Computed values

CoNbP (P-62m) was studied in MACE-MPA-0 (machine-learned potential), where its Hill-averaged shear modulus G$_H$ equals 114.4 GPa, its Young's modulus E in the Hill approximation equals 303.0 GPa, its single-crystal elastic constant C11 equals 416.6 GPa, its single-crystal elastic constant C12 equals 188.9 GPa, its single-crystal elastic constant C13 equals 240.0 GPa and its single-crystal elastic constant C33 equals 422.7 GPa.